DFT results

Q: What does PBEsol give for In3GaAl2Sb6 (Cm) (under biaxial strain of -0.8% in the (100) plane)?
A: The longest center-to-vertex distance in the Ga coordination polyhedron is 2.692 angstrom and the (100) out-of-plane strain is 0.563 %.